Calculated properties

Crystal & Symmetry & Theory & Mass density [g/cm^3] & Energy above the lowest-energy combination of other phases [meV atom⁻¹] & Atomization energy per atom [eV/atom] & D(E$_F$) [per eV per atom] & measured \\
\hline
Mg$_4$Pd$_2$Sr & P4$_2$/mnm, #136 & r²SCAN & 4.31 & 5 & 2.88 & 0.46 & - \\
Pt3Au2 & R-3m & r²SCAN & 20.20 & 34 & 4.74 & 1.03 & - \\
MnAl6 & Cmcm & r²SCAN & 3.40 & 16 & 3.66 & 0.30 & density = 3.27 g/cm³ (single crystal, contains slight Zn, Zn0.03Mn0.96Al6) \\
InZr$_3$ & Pm-3m, #221 & r²SCAN & 7.24 & -42 & 5.16 & 0.70 & - \\